Simulation summary

r²SCAN on HSE06 geometries predicts that the Mn(Al) defect in w-aluminum nitride (charge +2, spin 1, about C3v symmetry, nucleus: N with 1 Mn at 1.80 Å and 3 Al at 1.98 to 2.00 Å, 1.8 Å from the atom with the most spin, mean of 3 alike) (remark: in a test radical the isotropic part was over 25% off the all-electron value) has an isotropic hyperfine parameter A_iso of ¹⁴N of -1.58 MHz and a ¹⁴N dipolar HFCC A_dip (A∥ = A_iso + 2A_dip) of -1.91 MHz.
DD-PBE0 on HSE06 geometries gives the (Mn(Ga)–Al(Ga)) defect complex in wurtzite gallium nitride (charge 0, spin 2, about Cs symmetry, nucleus: N with 1 Al at 1.87 Å, 2 Ga at 1.94 Å and 1 Mn at 2.02 Å, 2.02 Å from the atom with the most spin) an isotropic hyperfine parameter A_iso of ¹⁴N of 2.64 MHz, a ¹⁴N dipolar HFCC A_dip (A∥ = A_iso + 2A_dip) of 0.68 MHz, an e²Qq/h (¹⁴N) of -1.35 MHz and a ∫(ρ↑ − ρ↓) dV over the atom's Voronoi cell of 0.069 electrons.
r²SCAN on HSE06 geometries gives the (Mg(B)–B(N)) defect complex in h-boron nitride (at the measured lattice, charge 0, spin 1/2, about C1 symmetry, nucleus: N with 3 B at 1.41 to 1.46 Å, 2.67 Å from the atom with the most spin) (remark: in a test radical the isotropic part was over 25% off the all-electron value) an isotropic hyperfine parameter A_iso of ¹⁴N of 1.91 MHz and a ¹⁴N dipolar HFCC A_dip (A∥ = A_iso + 2A_dip) of 1.71 MHz.
DD-PBE0 on HSE06 geometries predicts that B on Si's site next to C on N's site in Si2N2O (space group Cmc21) (charge -1, spin 1/2, about C1 symmetry, nucleus: N with 3 Si at 1.72 to 1.73 Å, 2.83 Å from the atom with the most spin) has an isotropic hyperfine parameter A_iso of ¹⁴N of 7.87 MHz, a ¹⁴N dipolar HFCC A_dip (A∥ = A_iso + 2A_dip) of 1.38 MHz, an e²Qq/h (¹⁴N) of -2.09 MHz and a ∫(ρ↑ − ρ↓) dV over the atom's Voronoi cell of 0.026 electrons.